Simulation summary

decomposition of surface-bound COOH to surface-bound CO and OH on silicon-terminated tetragonal MoSi2(112) by harmonic transition-state theory on rev-vdW-DF2 (remark: this method missed its lab check on barriers) => log10 kf(200 °C) in s⁻¹ 6.8, log10 kf(300 °C) in s⁻¹ 8.1, log10 kf(400 °C) in s⁻¹ 9.0, log10 kb (s⁻¹ per site, unit coverages) at 300 °C -0.6
H/Si(001)-(2×1), H-covered everywhere but the reaction site, reaction SiH2CH3* → SiH* + CH4(g) (elimination from an adsorbed fragment; the group's CH3 leaves with one of its own H atoms) at the two atoms of one dimer (Ge-SiH2CH3 and Ge-H), 2.36 nm² cell by transition-state theory on ωB97M-V//r²SCAN+rVV10 (remark: not checked against measurements) => log10 of the rate constant in s⁻¹ at 400 °C -8.7, log10 of the rate constant in s⁻¹ at 600 °C -3.6, log10 of the rate constant in s⁻¹ at 800 °C -0.5, log10 of the rate constant in s⁻¹ at 1000 °C 1.7
the reaction CH3NHCH* → CH3NHC* + H* on Ni-terminated δ-Ni2Si(100) (axes b < a < c) by r²SCAN+rVV10//rev-vdW-DF2 (remark: not checked against measurements) => ΔE_rxn (species adsorbed separately) 0.30 eV
isolated neutral Pd–La diatomic system, lowest electronic state found, head-on collision, by centre-of-mass energy by scalar-relativistic r²SCAN (remark: not checked against measurements) => classical turning point at 300 eV 0.972 angstrom, classical turning point at 1000 eV 0.722 angstrom, classical turning point at 3000 eV 0.524 angstrom
wurtzite AlN with Zn on 8.33% of the cation sites and Ta on 4.17% of the cation sites, stress-free, one quasi-random Al42Zn4Ta2N48 cell by r²SCAN+rVV10 => c-axis longitudinal acoustic velocity with piezoelectric stiffening 9.75 km s⁻¹
the gas-phase dissociation AuMe3(PMe3)⁺ → AuMe3 + PMe3⁺ by ωB97M-V//ωB97X-D3(BJ) (remark: not checked against measurements) => energy of dissociation at 0 K 2.12 eV
amorphous In-Ga-Zn oxide (In:Ga:Zn = 2:1:2), Zn atom (neighbours O at 1.93, 1.96 and 2.01 Å; nearest metal Zn at 2.81 Å; 1.47 Å from the defect) with the most spin in its sphere at an O vacancy (charge +1; the missing O was bonded to 1 In and 3 Zn; nearest metals Zn at 1.5 Å, Zn at 2.1 Å, In at 2.5 Å, Zn at 3.5 Å and Ga at 3.6 Å) by LAK on r²SCAN geometries (remark: a learned potential made the glass; it may ionize in a larger cell; this form is never the stable one in HSE06) => s-like net spin within the atom's PAW radius 0.091 electrons, atomic p spin population (PAW sphere) 0.074 electrons, d-orbital spin population in the atom's PAW sphere -0.014 electrons
Pt adatom on Al-terminated fluorite PtAl2(111), ideal cut, lowest-energy termination by PBEsol + transition-state theory with r²SCAN vibrations (remark: the same calculation in r2SCAN missed its lab check on pure metals' adatoms; a lower form of the defect may exist) => log10 D of the defect itself, not weighted by its concentration, in cm²/s at 300 °C -17.7, log10 of the mass-transfer surface diffusivity δs·Ds in cm^3/s at 100 °C, stoichiometric composition -50.1, log10 of the mass-transfer surface diffusivity δs·Ds in cm^3/s at 300 °C, stoichiometric composition -35.8, log10 of the mass-transfer surface diffusivity δs·Ds in cm^3/s at 400 °C, stoichiometric composition -31.8
reaction Ru(C2H5)Cp(CO)2(g) + 2 HCHO(g) → Ru(s) + 7/2 C2H2(g) + 4 CO(g) + 7/2 H2(g) by optB88-vdW//rev-vdW-DF2 (remark: this method missed its lab check, putting depositions too far uphill) => electronic contribution to the reaction energy 10.56 eV, Gibbs free energy of reaction at 200 °C and 1 bar partial pressure of each gas 3.98 eV, Gibbs free energy of reaction at 300 °C and 1 bar partial pressure of each gas 2.83 eV, Gibbs free energy of reaction at 400 °C and 1 bar partial pressure of each gas 1.68 eV
hydroxylated monoclinic HfO2(-111), with 2.3 terminal OH and 2.3 bridging OH per nm², C atom (bonded to 2 H and 2 C; 2.4 Å above the adsorbate-free surface's top heavy atom; one of 3 alike) of intact adsorbed HexSH, coverage 0.76 per nm² by PBEsol ΔSCF on r²SCAN+rVV10 geometries (remark: its lab check passed, but had no case like this) => C 1s core-level binding energy (CLBE, from the surface's pre-adsorption vacuum level, aligned to one measured peak) 289.86 eV
aqueous conversion of [TiO(C2H4O2)(H2O)4]²⁺ (octahedral, singlet, ligand bound by 1 carboxyl O, protonated at carboxyl O) to [Ti(C2H4O2)(OH)2(H2O)3]²⁺ (octahedral, singlet, ligand bound by 1 carboxyl O, protonated at carboxyl O), balanced by liquid water; ligand, in any protonation state: acetate by ωB97M-V/SMD//B3LYP-D4 with 12 explicit outer waters and a learned potential's vibrations (remark: not checked against measurements; unsure by about 10 kJ/mol) => standard Gibbs energy change (ΔG°, 25 °C) 15.0 kJ mol⁻¹
F-exchanged OH,H-co-terminated Si(100)-(2×1) (one OH and one H per dimer, every OH on the same side of the row) with 1.7 OH per nm² converted to F, 1.18 nm² cell by r²SCAN+rVV10 => mean Bader charge before modification of surface Si bonded to 1 F of the added atoms 0.78 e, mean net atomic charge (Bader) after modification, surface Si with 1 added F neighbours 0.79 e, mean d(Si–Si) of intact back bonds, pre-modification, surface Si receiving 1 added F 2.378 angstrom, mean Si–Si back-bond length after modification, intact back bonds of surface Si bonded to 1 added F 2.375 angstrom
amorphous Ta2O5 with 4.7 OH per nm², reaction O-H* + HfCp2Cl2 → O-Hf(C5H5)Cl2* + CpH (HfCp2Cl2 = dichlorobis(cyclopentadienyl)hafnium), 1.27 nm² cell by r²SCAN+rVV10 (remark: this method missed its lab check on barriers; one patch of a glass that a learned potential made; the slab has a lower form) => ETS − EIS, with the adsorbed state as initial state (IS) 1.06 eV, ETS − E(separated reactants) -0.42 eV
the (31-43) twin boundary in WC-type TaN by r2SCAN (remark: a lower structure may exist) => r_void,max (void center to nearest nucleus) 2.43 angstrom
clean monoclinic ZrO2(-111) slab, surface Zr atom (bonded to 6 O and H; 1.3 Å below the adsorbate-free surface's top heavy atom) beside intact adsorbed HfCp(NMe2)3, coverage 0.75 per nm² by r²SCAN on r²SCAN+rVV10 geometries => ground-state q_Bader(Zr) 2.62 e
amorphous InGaZnO4 with 6.9 OH per nm², reaction HfCl4 → HfCl3* + Cl* at a full inhibitor layer of butanethiol (bound by BuSH + OH* → C4H9S* + H2O; 5.2 per nm²), 1.16 nm² cell, gas at 10 Pa by transition-state theory on HSE06-D3(BJ)//r²SCAN+rVV10 (remark: not checked against measurements; a surface atom is drawn up, over an unknown barrier; from a constrained structure, not a true saddle; in the adsorbed product the ligand only bridges to the surface; one patch of a glass that a learned potential made; the product can fall back, so it assumes a further step that takes 1 s; the slab has a lower form; the top may be a constrained point on the way into the layer; with estimated vibrations) => lg(r_net / s⁻¹) per site, competing pathways excluded, T = 150 °C -9.5, lg(r_net / s⁻¹) per site, competing pathways excluded, T = 250 °C -10.3, lg(r_net / s⁻¹) per site, competing pathways excluded, T = 350 °C -10.9
cubic gallium phosphide (F-43m), H interstitial at the (111) coherent twin boundary, a rotation twin, charge +1, relative to its lowest site in the bulk on the polar fault's lower-energy side by HSE06 on r²SCAN geometries (VASP) (remark: not checked against measurements; uncertain by about 0.005 eV from the potential step across the fault) => site energy at 0.1 Å from the fault center toward the cation face, next to 1 P -0.039 eV
isolated neutral Al–Pd diatomic system, lowest electronic state found, head-on collision, by centre-of-mass energy by scalar-relativistic LDA (remark: not checked against measurements) => classical turning point at 1000 eV 0.520 angstrom, classical turning point at 3000 eV 0.3507 angstrom
amorphous In-Zn oxide (In:Zn = 1:2), In atom (bonded to 5 O at 2.09 to 2.24 Å), defect-free, quenched sample 1 by r²SCAN with semicore states (remark: such values missed their lab check, which had only other elements; a learned potential made the glass) => nuclear quadrupole interaction constant C_Q(¹¹⁵In) 234 MHz
ferroelectric lithium tantalate, point defect Sb_Ta by r2SCAN => nearest-neighbour Sb–O distance, charge state +1 1.94 angstrom, off-center displacement of Sb (charge state +1) 0.15 angstrom, nearest-neighbour Sb–O distance, charge state 0 1.95 angstrom, off-center displacement of Sb (charge state 0) 0.06 angstrom, nearest-neighbour Sb–O distance, charge state -2 2.14 angstrom, off-center displacement of Sb (charge state -2) 0.06 angstrom
gaseous ZrCpMe2⁻, anion of: (cyclopentadienyl)dimethylzirconium by ωB97M-V//ωB97X-D3(BJ) (remark: a ground state's spin is unsure) => GS spin multiplicity 1
an isolated pair of neutral Be and Ti atoms, lowest electronic state found, relative to the separate atoms by scalar-relativistic PBE0 (remark: not checked against measurements) => interaction energy at a separation of 0.07 Å 11168.6 eV, interaction energy at a separation of 0.1 Å 6603.1 eV, interaction energy at a separation of 0.125 Å 4651.9 eV, interaction energy at a separation of 0.15 Å 3449.4 eV, interaction energy at a separation of 0.2 Å 2071.1 eV, interaction energy at a separation of 0.25 Å 1320.9 eV
cubic molybdenum (Im-3m), Ti_Mo-N_i pair, 108-site supercell, 1.89 Å apart, sharing 4 host neighbours, N beside 5 Mo by r2SCAN (remark: not checked against measurements; the interaction reaches far, so further shells and periodic images may matter) => binding energy of the complex (positive if association is favoured) 0.610 eV
one excess H2O in molecular or dissociated (2 OH) form in a-InGaZnO (In/Ga/Zn = 1/3/2), at a site beside a void where it rests at charge 0 as two hydroxyls, with O bonded to Ga at 1.91 Å, Zn at 2.05 Å, and O bonded to Zn at 2.03 Å, Zn at 2.06 Å, In at 2.17 Å by DD-PBE0 (remark: a learned potential made the glass; not checked against measurements, and a related check on crystals missed; one site in one model; includes a lasting rearrangement of the glass) => energy of two hydroxyls relative to the intact molecule -1.38 eV
Al3Lu (Pm-3m), Lu vacancy by PBEsol + dilute-defect thermodynamics (remark: the same calculation in r2SCAN missed its lab check on diffusion in compounds) => Arrhenius formation energy at 300 °C at exact stoichiometry 1.35 eV, apparent defect formation energy at 300 °C, 0.2 at.% excess Al 0.15 eV, apparent defect formation energy at 300 °C, 0.2 at.% excess Lu 2.90 eV
the gas-phase protolysis InCp + HCOOH → In(HCOO) + CpH by transition-state theory with Eckart tunneling on PW6B95-D3(BJ)//ωB97X-D3(BJ) (remark: the same calculation in ωB97M-V missed its lab check on rates) => log10(k∞/cm³ molecule⁻¹ s⁻¹) at 100 °C -20.4, log10(k∞/cm³ molecule⁻¹ s⁻¹) at 200 °C -19.1, log10(k∞/cm³ molecule⁻¹ s⁻¹) at 300 °C -18.2, log10(k∞/cm³ molecule⁻¹ s⁻¹) at 400 °C -17.5
WS2 (2H polytype, P63/mmc) containing 7.7×10²⁰ P atoms per cm³ on 2.08% of its S lattice sites, bulk layered crystal, periodic array of neutral dopants, at the undoped r2SCAN+rVV10 lattice, no spin-orbit coupling by LAK on r²SCAN+rVV10 geometries (remark: the same calculation in HSE06 missed its lab check) => plasma effective mass of holes (undoped host, rigid bands, same carrier density) 0.776 mₑ, unscreened plasma frequency ħω_p (rigid-band model of the undoped host, same hole density) 1.17 eV
α-quartz silica (P3_221), Hf_Si-Vac_O complex, charge -1, spin 1/2, about C1 symmetry, nucleus: Si with 4 O at 1.58 to 1.63 Å, 3.23 Å from the atom with the most spin by HSE06 (remark: a lower, rearranged state exists; the isotropic part lacks core polarization) => ²⁹Si Fermi contact term -12.3 MHz, anisotropic ²⁹Si hyperfine constant b (A∥ = a + 2b) -0.86 MHz
an isolated pair of neutral Lu and Bi atoms, lowest electronic state found, relative to the separate atoms by scalar-relativistic ωB97M-V (remark: not checked against measurements) => interaction energy at a separation of 0.45 Å 7795.1 eV, interaction energy at a separation of 0.5 Å 5451.3 eV, interaction energy at a separation of 0.6 Å 2795.9 eV, interaction energy at a separation of 0.7 Å 1551.3 eV, interaction energy at a separation of 0.8 Å 901.3 eV, interaction energy at a separation of 0.9 Å 544.1 eV
the gas-phase oxidative addition Ru(CH3)Cp(CO) + SiH4 → RuH(SiH3)(CH3)Cp(CO) by PW6B95-D3(BJ)//ωB97X-D3(BJ) (remark: the same calculation in ωB97M-V missed its lab check on transition metals' reaction enthalpies; the bond is only partly broken in the product) => ΔH_rxn at 298 K -141.5 kJ mol⁻¹
near-interface Si dangling bond with three C back-bonds at SiO2/4H-SiC(11-20), 0.8 Å into the 4H-SiC from interface 2, total charge +1, reaction: Si-H + H on an anion → bare Si + H2 by r2SCAN (remark: one path at one site in one model; the H2 is bound to the site; only H's modes are counted; the same calculation in HSE06 missed its lab check) => ΔE_ZPE‡ (forward, H) -0.117 eV, zero-point energy of the transition state minus that of the reactant state, with deuterium -0.083 eV, zero-point contribution to the barrier of the back reaction with hydrogen -0.016 eV, zero-point shift of the backward barrier, ²H -0.011 eV, ZPE(final state) − ZPE(initial state), H isotope -0.101 eV, ΔE_ZPE (reaction, D) -0.072 eV
amorphous InZnO_x (In/Zn = 1/5), In atom (bonded to 6 O at 2.06 to 2.27 Å), defect-free, quenched sample 1 by r2SCAN (remark: such values missed their lab check, which had only other elements; a learned potential made the glass) => nuclear quadrupole interaction constant C_Q(¹¹⁵In) -188 MHz, quadrupolar asymmetry 0.04